DFT results

beta-Ga<sub>2</sub>O<sub>3</sub>, (Be<sub>Ga</sub>–Mg<sub>Ga</sub>) defect complex, charge -1, spin 1/2, on the Ga site with 4 O at a mean 1.84 Å and the Ga site with 6 O at a mean 2.00 Å, about C1 symmetry, nucleus: Ga with 4 O at 1.81 to 1.91 Å, 1.91 Å from the atom with the most spin
functional: DFT-HSE06
quadrupole coupling eQVzz/h of ⁶⁹Ga: 28.9 MHz
field-gradient asymmetry η: 0.86
net spin on the atom (in its Voronoi cell): -0.007 electrons
net s spin on the atom (in its PAW sphere): -0.005 electrons
net p spin on the atom (in its PAW sphere): -0.010 electrons
net d spin on the atom (in its PAW sphere): 0.004 electrons

Si<sub>3</sub>H<sub>8</sub> on Ni/Si-terminated NiSi(111) in the presence of preadsorbed chlorine (6.9 × 10¹⁴ atoms/cm²), lateral cell area: 1.16 nm²
functional: RPBE//rev-vdW-DF2
remark: the same calculation in rev-vdW-DF2 missed its lab check on clean surfaces; an adsorbed state may be short-lived; it binds differently on the clean surface
change in adsorption energy from the clean surface (positive if weaker): 0.37 eV

monoclinic HfO<sub>2</sub>, (Zr<sub>Hf</sub>–Cu<sub>i</sub>) defect complex, charge +2, spin 1/2, about C1 symmetry, nucleus: O with 1 Cu at 1.90 Å and 3 Hf at 2.14 to 2.20 Å, 1.9 Å from the atom with the most spin, the lower in isotropic coupling's size of 2 such
functional: DFT-HSE06
net p spin on the atom (in its PAW sphere): 0.077 electrons

cubic diamond (C), (N<sub>C</sub>–S<sub>C</sub>) defect complex, charge 0, spin 1/2, about Cs symmetry, nucleus: C with 4 C at 1.53 to 1.58 Å, 2.95 Å from the atom with the most spin, mean of 2 alike
functional: r²SCAN on HSE06 geometries
remark: this charge is never the stable one; in a test radical the isotropic part was over 25% off the all-electron value
isotropic ¹³C hyperfine coupling a: 51.6 MHz
axial ¹³C hyperfine coupling b (A∥ = a + 2b): 0.92 MHz

zinc-blende GaSb, Ir<sub>Ga</sub>
functional: DFT-HSE06
remark: a charge may not be stable
highest stable charge: 1 e

freestanding (112)-oriented tetragonal Hf<sub>0.5</sub>Zr<sub>0.5</sub>O<sub>2</sub> (P42/nmc) thin film with a thickness of 8 cation layers, Miller indices referred to a 3.6 × 3.6 × 5.2 Å cell, alternating Hf and Zr planes, 1 NH<sub>3</sub> adsorbed per 37 Å² cell on each surface
functional: r²SCAN+rVV10
remark: not checked against measurements; it may have no barrier to the lower form; sensitive to the arrangement of H; only metastable
mean cation Bader charge in cation layer 1 (counted from the face with the higher vacuum level): 2.62 e
mean cation Bader charge in cation layer 2 (counted from the face with the higher vacuum level): 2.65 e
mean cation Bader charge in cation layer 3 (counted from the face with the higher vacuum level): 2.69 e
mean cation Bader charge in cation layer 4 (counted from the face with the higher vacuum level): 2.67 e
mean cation Bader charge in cation layer 5 (counted from the face with the higher vacuum level): 2.68 e
mean cation Bader charge in cation layer 6 (counted from the face with the higher vacuum level): 2.68 e

amorphous WO3, reaction W-O + H2 → W-H + H-O of one molecule with one W-O bond, at one 1.69 Å bond picked as typical, with the attacked W bonded to 5 O, and the leaving O to 1 W
functional: rev-vdW-DF2 on r²SCAN+rVV10 geometries
remark: the same calculation in r2SCAN+rVV10 missed its lab check on reaction energies; a learned potential made the glass; its cells are open ones, with large voids; the search is unsure in glasses with a metal; reducing the cations instead may be far more favourable; the attacked bond doesn't fully break
reaction energy (from the free gas and the empty glass, negative if favourable): 0.95 eV

interstitial hydrogen near the interface between amorphous La<sub>2</sub>O<sub>3</sub> and the underlying amorphous SiO<sub>2</sub>, z = 3.1 Å into a-La<sub>2</sub>O<sub>3</sub> (z = 0 at interface 1), bonding neighbors: q = +1, 1 La + 1 O, and q = -1, 3 La
functional: DFT-HSE06
remark: one site in one model; the H stays a proton, with its electrons on the stack's own atoms
net spin moment (charge state 0): 1 μB
length of the H atom's shortest bond, to O (charge state 0): 0.982 Å
intrinsic atomic orbital (IAO) charge of the H atom (charge state 0): 0.29 e
largest Hirshfeld spin of one atom, on La (charge state 0): 0.22 μB

amorphous In-Ga-Zn oxide (In:Ga:Zn = 10:1:1), O atom (bonded to 4 In; 3.38 Å from the defect) at interstitial H (charge +1; as a hydroxyl; nearest metals In at 2.4 Å, In at 2.6 Å, In at 2.7 Å, In at 2.8 Å and In at 3.1 Å)
functional: HSE06 on r²SCAN geometries
remark: such values missed their lab check; a learned potential made the glass
quadrupole coupling C_Q of ¹⁷O: -1.88 MHz

bare anatase TiO2(101), surface Ti atom (bonded to 5 O, and to O of the adsorbate; 0.8 Å below the adsorbate-free surface's top heavy atom; one of 2 alike) beside intact adsorbed RuO4, coverage 0.86 per nm²
functional: HSE06 ΔSCF on r²SCAN+rVV10 geometries
remark: its lab check passed, but had no case like this; its calibration, in a metal, may not carry over; less sure for a transition metal in a compound
core-level Ti 2p3/2 binding energy (from the vacuum level of the adsorbate-free surface, calibrated to one measured line): 463.54 eV

F replacing N near the interface of Si<sub>3</sub>N<sub>4</sub> on the polar GaN surfaces, 6.1 Å from the Si<sub>3</sub>N<sub>4</sub>/Ga-face GaN(0001) interface (interface 1), on the GaN side
functional: HISS
remark: one site in one model; shallow levels aren't counted
stable charge with the Fermi level at the VBM of GaN: 2 e
stable charge with the Fermi level at the CBM of GaN: 0.00 e

diffusion of subsurface N toward the stepped Mo(321) surface, N adlayer at 5.4 at./nm² (3 at./cell), only the most weakly held atom starting below the surface, from its energetically preferred site within a depth of 2.15 Å to its preferred surface site
functional: r²SCAN+rVV10 on rescaled rev-vdW-DF2 geometries
remark: not checked against measurements; a whole plane shifted sideways, so it may depend on the slab's size; the highest saddle may be that of a move along the surface; the saddle leads to a state with another adatom moved; not the effective barrier, as the route passes a lower minimum that would trap the atom
energy of the saddle point relative to the starting site (without zero-point energy): 0.70 eV

tellurium-doped AlSb (F-43m) with a dopant concentration of 2.7×10²⁰ atoms/cm³ (1.56% of the antimony replaced), periodically arranged neutral impurities, cell dimensions from r2SCAN+rVV10 for the undoped crystal, no spin-orbit interaction
functional: LAK on r²SCAN geometries
remark: not checked against measurements
energy of the conduction valley at L relative to the band edge (undoped host): 0.216 eV
change on doping in the energy of the conduction valley at L relative to the band edge: -0.003 eV
energy of the conduction valley at Γ relative to the band edge (undoped host): 0.706 eV
change on doping in the energy of the conduction valley at Γ relative to the band edge: 0.004 eV

α-cristobalite SiO2(101) with 4.9 single silanols per nm², C atom (in C5CrO5; bonded to O and Cr; C-O 1.15 Å, C-Cr 1.89 Å; one of 4 alike) of the adsorbed product of the step Cr(CO)6 → Cr(CO)5* + CO, coverage 0.61 per nm²
functional: r²SCAN on r²SCAN+rVV10 geometries
remark: the product may have lower forms
Bader charge of C (ground state): 0.91 e
range of the initial-state C 1s shifts over the like atoms (highest less lowest): 0.07 eV

PtSi (Pnma), cleavage on the (101) plane, MnP-type structure, axes b < a < c, cut between atomic planes 0.78 Å apart, with Si outermost on both sides
functional: DFT-r2SCAN
remark: in r2SCAN the structure is unstable, or nearly so, even before it's strained
density of broken bonds: 40.6 per nm²

the gas-phase dissociative ionization e⁻ + Cu(OH)(iPr-amd) → Cu(iPr-amd) + OH⁺ + 2 e⁻, iPr-amd: N,N'-diisopropylacetamidinato
functional: r²SCAN-D4//ωB97X-D3(BJ)
remark: not checked against measurements; the double hybrid and the other functionals disagree
thermochemical threshold energy at 0 K: 16.58 eV

Mo atom inserted into amorphous Y<sub>2</sub>Si<sub>2</sub>O<sub>7</sub>, E<sub>F</sub> halfway between the valence and conduction band edges
functional: HSE06 on r²SCAN geometries
remark: not checked against measurements; a learned potential made the glass
most stable charge state: 3 e

wurtzite AlN alloyed with Mg and Hf at 16.7% and 16.7% of the cation sites, respectively, (0001) film, equibiaxial strain +3%, one SQS realization (Al<sub>32</sub>Mg<sub>8</sub>Hf<sub>8</sub>N<sub>48</sub>), lowest unconstrained path found for polarization switching in 48 f.u.
functional: DFT-PBEsol
remark: not checked against measurements
switching barrier: 42.4 meV per formula unit

single Ir atom adsorbed at a close-packed step of Au(100)
functional: DFT-PBEsol
remark: the same calculation in r2SCAN+rVV10 missed its lab check on metal adatoms; the adatom is metastable, as it's lower once it enters or rearranges the surface; functionals disagree on its spin
adsorption energy at the step's foot, from the free atom (negative if bound): -5.543 eV

β-Si3N4(0001) with 6.0 NH2 and 6.0 NH per nm², band of the Si-N stretch of NH2 bonded to Si (mixed with the motion of the slab's own bonds; 5 modes per cell) at the reacting site before the step N-H* + Hf(NMe2)4 → N-Hf(NMe2)3* + HNMe2, 1.5 nm² cell
functional: DFT-PBEsol
remark: such values missed their lab check in r2SCAN+rVV10
harmonic wavenumber (intensity-weighted mean): 824 cm-1

the reaction Cu(hfac)(vtms)* → Cu(CF3C(O)CC(CF3)O)(vtms)* + H* on Al-terminated θ-CuAl2(001) precovered with 1.6 CH3CH(CH2)CH3 per nm², 1.83 nm² cell, hfac: hexafluoroacetylacetonate, vtms: vinyltrimethylsilane, SiC5H12
functional: RPBE//rev-vdW-DF2
remark: the layer has a lower arrangement that the search missed; the clean surface was searched harder than the layer; the clean surface's value is doubtful; it binds differently on the clean surface
energy of the transition state less that on the clean surface, both relative to the gas: 0.74 eV

La atom inserted into amorphous Ta<sub>3</sub>N<sub>5</sub>, E<sub>F</sub> halfway between the valence and conduction band edges
functional: DD-PBE0 on r²SCAN geometries
remark: not checked against measurements; a learned potential made the glass
most stable charge state: 3 e

octafluorocyclobutane adsorbed on fluorinated wurtzite ZnO(10-10), with 11.9 F per nm², molecularly adsorbed at 0.75 per nm²
functional: rev-vdW-DF2//r²SCAN+rVV10
remark: not checked against measurements; the surface is metastable, as it has a lower form
adsorption energy (negative if bound): -0.33 eV

ordered Ga<sub>0.125</sub>Al<sub>0.875</sub>N (Cm, No. 8), Be<sub>Ga</sub>, ordered phase of the alloy
functional: DD-RSH-CAM
remark: a further charge may be stable; this method missed its lab check
highest stable charge: 1 e

ZB InP, (Cd<sub>In</sub>–H<sub>i</sub>) defect complex, q = 0
functional: DFT-r2SCAN
remark: such values missed their lab check, which had only other elements; one k-point can split like atoms by about 0.3 eV
initial-state P 2p binding-energy shift from the perfect crystal (one atom 2.5 Å from the defect's centre): 0.39 eV
initial-state P 2p binding-energy shift from the perfect crystal (mean over 3 atoms 2.8 Å from the defect's centre): -0.17 eV
initial-state In 3d binding-energy shift from the perfect crystal (mean over 3 atoms 3.9 Å from the defect's centre): 0.07 eV
initial-state In 3d binding-energy shift from the perfect crystal (mean over 4 atoms 4.2 Å from the defect's centre): -0.04 eV
initial-state In 3d binding-energy shift from the perfect crystal (mean over 3 atoms 4.6 Å from the defect's centre): -0.06 eV

cubic GaP, (Si<sub>Ga</sub>–Si<sub>Ga</sub>) defect complex, charge +1, spin 1/2, about C2v symmetry, nucleus: P with 4 Ga at 2.34 to 2.36 Å, 5.9 Å from the atom with the most spin, mean of 2 alike
functional: DD-PBE0 on HSE06 geometries
net spin on the atom (in its Voronoi cell): 0.022 electrons

initially clean Nb(110) after adsorption of 1.1 H atoms per nm², A = 0.92 nm² per surface cell
functional: r²SCAN+rVV10
mean Bader charge before the modification (surface Nb bonded to 1 H of the added atoms): -0.10 e
mean Bader charge after the modification (surface Nb bonded to 1 H of the added atoms): 0.13 e
mean length of the intact back bonds to Nb before the modification (surface Nb bonded to 1 H of the added atoms): 2.827 Å
mean length of the intact back bonds to Nb after the modification (surface Nb bonded to 1 H of the added atoms): 2.842 Å

hexagonal La<sub>2</sub>O<sub>3</sub>, (N<sub>O</sub>–Zr<sub>La</sub>) defect complex, charge 0, at a 4-fold site of O, C3v symmetry, local vibrational mode: the highest of 2, mainly a stretch of Zr-N
functional: DFT-r2SCAN
remark: its lab check passed, but had no case like this
harmonic wavenumber: 731 cm-1
harmonic wavenumber (¹⁵N in place of ¹⁴N at the defect's N): 715 cm-1

Zn-Ti co-doped h-BN-like AlN (16.7% Zn, 16.7% Ti of cation sites), constrained to be planar, wz (0001) in-plane lattice, ε<sub>∥</sub> = -2%, 1 SQS, Al<sub>32</sub>Zn<sub>8</sub>Ti<sub>8</sub>N<sub>48</sub>
functional: DFT-r2SCAN
remark: not checked against measurements
energy relative to the wurtzite film: 482.9 meV per formula unit

AlRu (Pm-3m, No. 221), randomly placed Si atoms on Al sites, 12% of Al sites, equivalent to 6.1 per 100 total lattice sites
functional: r²SCAN on PBEsol geometries
density of states at the Fermi level: 0.69 states/(eV atom)

cleavage by aqueous F⁻ of the Si-N bond of Si(NH<sub>2</sub>)<sub>2</sub>-NH in the ring Si(NH<sub>2</sub>)<sub>2</sub>NH(SiH<sub>2</sub>NH)<sub>3</sub>, a cluster model for silicon nitride, extra explicit waters: 3, etchant: 1 M, mechanism: associative
functional: ωB97M-V/C-PCM//B3LYP-D4
remark: this method missed its lab check
Gibbs energy of the reactant complex relative to the separated reactants (25 °C): 32.8 kJ/mol
Gibbs energy of the first transition state relative to the separated reactants (Si-F forms, 25 °C): 75.2 kJ/mol
Gibbs energy of the first intermediate relative to the separated reactants (adduct, 25 °C): 36.6 kJ/mol
Gibbs energy of the second transition state relative to the separated reactants (H transfer, 25 °C): 86.0 kJ/mol
Gibbs energy of the second intermediate relative to the separated reactants (adduct, 25 °C): 82.2 kJ/mol
Gibbs energy of the third intermediate relative to the separated reactants (adduct, 25 °C): 82.6 kJ/mol

amorphous mixed oxide of indium, gallium and zinc in the atomic proportions 1:3:2, Zn atom (bonded to 5 O; to 4 O without the defect; 3.26 Å from the defect) at interstitial H (charge -1; as H on metal; nearest metals In at 1.8 Å, In at 2.3 Å, Ga at 2.4 Å, Ga at 2.7 Å and Ga at 3.1 Å)
functional: HSE06 on r²SCAN geometries
remark: such values missed their lab check; a learned potential made the glass; usually not the lowest form at this charge; includes a lasting rearrangement of the glass
quadrupole coupling C_Q of ⁶⁷Zn: 36.7 MHz